Calculated properties

We ran scalar-relativistic CCSD(T) on an isolated pair of neutral Fe and Pd atoms (lowest electronic state found, relative to the separate atoms) (remark: not checked against measurements) and found that its E_int at R = 1.4 Å is 17.59 eV, its E_int at R = 1.8 Å is 0.507 eV and its E_int at R = 2 Å is -1.288 eV.